Ba2CaPbNb4O12 (space group Fmmm, #69), neutral Pb-on-Ba antisite (PbBa), 40-atom cell
functional: DFT-LDA
electronic density of states near the Fermi level (within about 0.4 eV): 0.296 states/eV per atom

PtNiGe2 (space group P2_1/m, #11), (010)-oriented surface, 3.6 Å film
functional: DFT (PBEsol)
electronic density of states near the Fermi level (within about 0.2 eV): 0.515 states/eV per atom